Computed values

HSE06 ΔSCF on r²SCAN+rVV10 geometries predicts that a surface Hf atom (bonded to 6 O, and to O of the adsorbate; 2.0 Å below the adsorbate-free surface's top heavy atom) beside intact adsorbed hexafluoroacetylacetone (enol) on hydroxylated monoclinic HfO₂(1̄11) surface (2.3 terminal OH/nm², 2.3 bridging OH/nm²) (adsorbed at an areal density of 0.76/nm²) (remark: its lab check passed, but had no case like this; at best metastable, as a reacted form is lower; a bond of the surface opens; less sure for a transition metal in a compound) has a core-level Hf 4f7/2 binding-energy shift (relative to the substrate's own line) of 0.07 eV.